When calcium metaborate [Cc] is calculated with r2SCAN shifted to the HSE06 gap, the photon energy at which the direct absorption coefficient reaches 1 μm⁻¹ is 7.94 eV, the calculated onset energy in excess of the band gap E_g is 0.20 eV, the photon energy at which the direct absorption coefficient reaches 10 μm⁻¹ is 8.23 eV, the direct contribution to the absorption coefficient at 589 nm is 0.00 per μm and the ideal PCE at 0.5 μm absorber thickness (direct transitions only) is 0.0 %.

We ran r2SCAN on AlB2-type CaGa₂ [P6/mmm] and found that its reflectance dip wavelength is 450 nm and its reflectivity at the bottom of the spectral dip is 32 %.

We ran HSE06 on Sr₃Hf₂VO₉ [C2/m] and found that its max. abs. magnetic moment per V atom (within atomic spheres) is 0.77 Bohr magnetons.

We ran r2SCAN on V₄AlC₂S [P-6m2] and found that its PDOS(E_F) of vanadium 3d orbitals per eV per atom of V is 1.16, its PDOS(E_F) of aluminum 3p orbitals per eV per atom of Al is 0.14, its PDOS(E_F) of carbon 2p orbitals per eV per atom of C is 0.063 and its PDOS(E_F) of sulfur 3p orbitals per eV per atom of S is 0.093.